Crystal & Case & Functional & Remark & Result \\
\hline
Au(H2O)2+ + C2H2N3- = Au(C2H3N3)(OH) + H2O (aqueous) & ligand, in any protonation state: 1,2,4-triazole & r²SCAN-D4/SMD//B3LYP-D4 with no outer waters & the same calculation in ωB97M-V/SMD missed its lab check; the method's mean absolute error on like measurements is 8.8 log units & log10 of the binding constant at 25 °C 23.9 \\
formation of [Mo(NH2OH)(H2O)5]³⁺ from [Mo(H2O)6]³⁺ and NH2OH in water with loss of H2O & ligand, in any protonation state: hydroxylamine & PBE0-D3(BJ)/SMD//B3LYP-D4 with 12 explicit outer waters & the same calculation in ωB97M-V/SMD missed its lab check; the method's mean absolute error on like measurements is 2.2 log units & log10 of the binding constant at 25 °C 5.2 \\
the aqueous equilibrium [HfF2(H2O)6]²⁺ + F⁻ ⇌ [HfF3(H2O)5]⁺ + H2O & - & ωB97M-V/SMD//B3LYP-D4 with 12 explicit outer waters plus a DLPNO-CCSD(T) correction found without them & the same calculation in ωB97M-V/SMD missed its lab check; the method's mean absolute error on like measurements is 2.3 log units & log10 of the binding constant at 25 °C 9.9 \\
ligand substitution [Zn(H2O)6]²⁺ + C3H10N2 ⇄ [Zn(C3H10N2)(H2O)4]²⁺ + 2 H2O in aqueous medium & ligand, in any protonation state: 1,3-diaminopropane & DLPNO-CCSD(T)/CBS//B3LYP-D4 plus ωB97M-V/SMD solvation with no outer waters & the same calculation in ωB97M-V/SMD missed its lab check; the method's mean absolute error on like measurements is 9.5 log units & log10 of the binding constant at 25 °C 11.5 \\
reaction [SnCl(H2O)3]⁺ + Cl⁻ ⇌ [SnCl2(H2O)2] + H2O in aqueous solution & - & PBE0-D3(BJ)/SMD//B3LYP-D4 with no outer waters & the same calculation in ωB97M-V/SMD missed its lab check; the method's mean absolute error on like measurements is 8.8 log units & log10 of the binding constant at 25 °C 10.7 \\
ligand substitution [Ca(H2O)9]²⁺ + NH3 ⇄ [Ca(NH3)(H2O)7]²⁺ + 2 H2O in aqueous medium & - & r²SCAN-D4/SMD//B3LYP-D4 with no outer waters & the same calculation in ωB97M-V/SMD missed its lab check; the method's mean absolute error on like measurements is 8.8 log units & log10 of the binding constant at 25 °C 3.8 \\
reaction [Cu(H2O)4]⁺ + C6H12NO4⁻ ⇌ [Cu(C6H12NO4)(H2O)] + 3 H2O in aqueous solution & ligand, in any protonation state: bicinate & DLPNO-CCSD(T)/CBS//B3LYP-D4 plus ωB97M-V/SMD solvation with no outer waters & the same calculation in ωB97M-V/SMD missed its lab check; the method's mean absolute error on like measurements is 9.5 log units & log10 of the binding constant at 25 °C 13.0 \\
the aqueous equilibrium [In(H2O)6]³⁺ + CH4N2S ⇌ [In(CH4N2S)(H2O)5]³⁺ + H2O & ligand, in any protonation state: thiourea & DLPNO-CCSD(T)/CBS//B3LYP-D4 plus ωB97M-V/SMD solvation with no outer waters & the same calculation in ωB97M-V/SMD missed its lab check; the method's mean absolute error on like measurements is 9.5 log units & log10 of the binding constant at 25 °C 1.9 \\
formation of [In(NH3)(H2O)5]³⁺ from [In(H2O)6]³⁺ and NH3 in water with loss of H2O & - & DLPNO-CCSD(T)/CBS//B3LYP-D4 plus ωB97M-V/SMD solvation with no outer waters & the same calculation in ωB97M-V/SMD missed its lab check; the method's mean absolute error on like measurements is 9.5 log units & log10 of the binding constant at 25 °C 8.9 \\
the aqueous equilibrium [Sc(H2O)7]³⁺ + F⁻ ⇌ [ScF(H2O)5]²⁺ + 2 H2O & - & DLPNO-CCSD(T)/CBS//B3LYP-D4 plus ωB97M-V/SMD solvation with no outer waters & the same calculation in ωB97M-V/SMD missed its lab check; the method's mean absolute error on like measurements is 9.5 log units & log10 of the binding constant at 25 °C 27.5 \\
formation of dissolved [Mn(HPO4)(H2O)5] from [Mn(H2O)6]²⁺ and HPO4²⁻ in water with release of H2O & ligand, in any protonation state: phosphate & PBE0-D3(BJ)/SMD//B3LYP-D4 with no outer waters & the same calculation in ωB97M-V/SMD missed its lab check; the method's mean absolute error on like measurements is 8.8 log units & log10 of the binding constant at 25 °C 12.6 \\
formation of [In(C2H3N)(H2O)5]³⁺ from [In(H2O)6]³⁺ and C2H3N in water with loss of H2O & ligand, in any protonation state: acetonitrile & ωB97M-V/SMD//B3LYP-D4 with 12 explicit outer waters & this method missed its lab check; the method's mean absolute error on like measurements is 1.8 log units & log10 of the binding constant at 25 °C -0.8; standard Gibbs energy of reaction at 25 °C 4.6 kJ/mol \\
formation of the neutral complex [Sr(C3H2O4)(H2O)6] from [Sr(H2O)9]²⁺ and C3H2O4²⁻ with release of 3 H2O in aqueous solution & ligand, in any protonation state: malonate & ωB97M-V/SMD//B3LYP-D4 with no outer waters & this method missed its lab check; the method's mean absolute error on like measurements is 8.1 log units & log10 of the binding constant at 25 °C 7.1; standard Gibbs energy of reaction at 25 °C -40.3 kJ/mol \\
F⁻ binding to [Ga(H2O)6]³⁺ in water to give [GaF(H2O)5]²⁺ and H2O & - & PBE0-D3(BJ)/SMD//B3LYP-D4 with 12 explicit outer waters & the same calculation in ωB97M-V/SMD missed its lab check; the method's mean absolute error on like measurements is 2.2 log units & log10 of the binding constant at 25 °C 6.6 \\
reaction [Co(C2O4)(H2O)4] + C2O4²⁻ ⇌ [Co(C2O4)2(H2O)2]²⁻ + 2 H2O in aqueous solution & ligand, in any protonation state: oxalate & ωB97M-V/C-PCM//B3LYP-D4 with no outer waters & the same calculation in ωB97M-V/SMD missed its lab check & log10 of the binding constant at 25 °C 13.6 \\
formation of [YF6]³⁻ and H2O from [YF5(H2O)]²⁻ and F⁻ in aqueous solution & - & PBE0-D3(BJ)/SMD//B3LYP-D4 with 12 explicit outer waters & the same calculation in ωB97M-V/SMD missed its lab check; the method's mean absolute error on like measurements is 2.2 log units & log10 of the binding constant at 25 °C 0.6 \\
reaction of [Al(HO2)(H2O)5]²⁺ with HO2⁻ in water to give [Al(HO2)2(H2O)4]⁺ and H2O & ligand, in any protonation state: peroxide & PBE0-D3(BJ)/SMD//B3LYP-D4 with no outer waters & the same calculation in ωB97M-V/SMD missed its lab check; the method's mean absolute error on like measurements is 8.8 log units & log10 of the binding constant at 25 °C 16.5 \\
Fe(CN)2(H2O)4+ + CN- = Fe(CN)3(H2O)3 + H2O (aqueous) & ligand, in any protonation state: cyanide & ωB97M-V/SMD//B3LYP-D4 with 12 explicit outer waters & this method missed its lab check; the method's mean absolute error on like measurements is 1.8 log units & log10 of the binding constant at 25 °C 11.0; standard Gibbs energy of reaction at 25 °C -63.0 kJ/mol \\
formation of [In(CH4N2O)(H2O)5]³⁺ from [In(H2O)6]³⁺ and CH4N2O in water with loss of H2O & ligand, in any protonation state: urea & r²SCAN-D4/SMD//B3LYP-D4 with 12 explicit outer waters & the same calculation in ωB97M-V/SMD missed its lab check; the method's mean absolute error on like measurements is 1.9 log units & log10 of the binding constant at 25 °C 0.3 \\
reaction [Ni(H2O)6]²⁺(aq) + F⁻(aq) ⇌ [NiF(H2O)5]⁺(aq) + H2O & - & ωB97M-V/SMD//B3LYP-D4 with 12 explicit outer waters & this method missed its lab check; the method's mean absolute error on like measurements is 1.8 log units & log10 of the binding constant at 25 °C 3.8; standard Gibbs energy of reaction at 25 °C -21.7 kJ/mol \\
the aqueous equilibrium [Ce(H2O)8]³⁺ + C2H4NO2⁻ ⇌ [Ce(C2H4NO2)(H2O)7]²⁺ + H2O & ligand, in any protonation state: glycinate & PBE0-D3(BJ)/SMD//B3LYP-D4 with 12 explicit outer waters & the same calculation in ωB97M-V/SMD missed its lab check; the method's mean absolute error on like measurements is 2.2 log units & log10 of the binding constant at 25 °C 3.9 \\
the aqueous equilibrium [Ga(C6H4O2)(H2O)4]⁺ + C6H4O2²⁻ ⇌ [Ga(C6H4O2)2(H2O)]⁻ + 3 H2O & ligand, in any protonation state: catecholate & LC-ωPBE-D3(BJ)/SMD//B3LYP-D4 with no outer waters & the same calculation in ωB97M-V/SMD missed its lab check; the method's mean absolute error on like measurements is 8.8 log units & log10 of the binding constant at 25 °C 36.6 \\
aqueous-phase conversion of [Ce(H2O)8]³⁺ to [Ce(C4H4O6)(H2O)6]⁺ by uptake of C4H4O6²⁻ and loss of 2 H2O & ligand, in any protonation state: L-tartrate & PBE0-D3(BJ)/SMD//B3LYP-D4 with no outer waters & the same calculation in ωB97M-V/SMD missed its lab check; the method's mean absolute error on like measurements is 8.8 log units & log10 of the binding constant at 25 °C 10.9 \\
formation of [In(H2PO4)(H2O)5]²⁺ from [In(H2O)6]³⁺ and H2PO4⁻ in aqueous solution with release of H2O & ligand, in any protonation state: phosphate & ωB97M-V/SMD//B3LYP-D4 with no outer waters & this method missed its lab check; the method's mean absolute error on like measurements is 8.1 log units & log10 of the binding constant at 25 °C 9.4; standard Gibbs energy of reaction at 25 °C -53.9 kJ/mol \\